DFT results

[optB88-vdW] PtPdNi2SiGe3 [Pm, #6], under uniaxial strain of -2.4% in the [001] direction: density of states N(E) averaged over approximately E_F ± 0.2 eV = 0.332 states/eV per atom, strain energy = 2.952 meV atom⁻¹, uniaxial stress σ (positive in tension) = -2.723 GPa
[MS-B86bl] BaLaSn2O6 [P4/mmm, #123] (remark: doubtful): density of states N(E) averaged over approximately E_F ± 0.2 eV = 0.339 states/eV per atom
[PBEsol] Sc4As3S [Cmmm, #65]: density of states N(E) averaged over approximately E_F ± 0.2 eV = 0.233 states/eV per atom, arithmetic mean of the Voigt and Reuss shear moduli = 63.20 GPa, Hill Young's modulus E_H = 155.4 GPa, Poisson's ratio from the Hill-averaged bulk and shear moduli = 0.230, v_L (polycrystal) = 6.168 km s⁻¹, transverse elastic wave velocity in the polycrystal = 3.653 km s⁻¹
[PBEsol] MoRhCo6 [P4/mmm, #123]: density of states N(E) averaged over approximately E_F ± 0.2 eV = 1.272 states/eV per atom, spin polarisation in the vicinity of the Fermi level = -18.17 %, max. atomic spin moment m_s = 1.290 Bohr magnetons